DFT results

Compound & Space group & System & Theory & Result \\
\hline
MgH2 & P-3m1, no. 164 & - & r2SCAN+rVV10 & net magnetization 0.0 μB/atom \\
Rb4Ag2H3I4F5 & P1 & (11-1) surface & r2SCAN+rVV10 & surface energy σ 0.3 J/m² \\
Sc2AsP & P4/nmm & (001) surface & r2SCAN & surface energy σ 0.7 J/m² \\
(110) AcNiC2 surface & Pmc21, no. 26 & spin-restricted & r2SCAN & WF 2.4 eV \\